Simulation summary

Calculations on tungsten monocarbide (WC) (P-6m2) (structure type WC, shear plane (10-11), shear direction [-12-10], other σ<sub>ij</sub> = 0) with r²SCAN yield a minimum acoustic wave modulus ρv_min² (17.5% shear strain) of 62.8 GPa.

With r2SCAN+rVV10, we obtain for a surface Hf atom (bonded to 6 O and H; 1.6 Å below the adsorbate-free surface's top heavy atom) beside the adsorbed product of the step O-SiH2(NEt2)* + H2O → O-SiH2(OH)* + HNEt2 (earlier: SiH2(NEt2)2 binds at O-H and loses NEt2 as HNEt2) on hydroxylated monoclinic HfO2(-111), with 2.3 terminal OH and 2.3 bridging OH per nm² (coverage 0.76 per nm²) (remark: the product may have lower forms) a smallest bonded Hf–O distance of 2.01 angstrom, a distance from Hf to its farthest bonded O neighbor of 2.21 angstrom and a hafnium–hydrogen bond length of 2.04 angstrom.

Calculations on a fluorine interstitial complexed with a scandium atom occupying a silicon lattice site in 4H-carborundum (most stable configuration of each charge state) with DD-r2SCAN (remark: not checked against measurements) yield a (0/+) donor level above the valence band of 0.65 eV, a linear pressure coefficient of ε(+1/0) − E<sub>VBM</sub> of 7 meV/GPa and a pressure coefficient of the energy separation from the (+1/0) level up to the CBM of -4 meV/GPa.

Calculations on the reaction in water in which H<sub>2</sub>O<sub>2</sub>, acting with NH<sub>3</sub>, oxidizes the Si–Ge bond of SiH<sub>3</sub>-GeH<sub>3</sub> (a molecular model of SiGe) (microsolvated by 3 additional waters, 1 M etchant with its components preassociated, oxidation via a stepwise route) with r2SCAN-D4/SMD//B3LYP-D4 (remark: this method missed its lab check; the change with temperature is unreliable; ωB97M-V's barriers for Ge and SiGe are far above those from measured etch rates) yield a lg(k/s⁻¹) per bond from Eyring theory at 80 °C and c(preassociated etchant) = 1 mol/L of 3.7.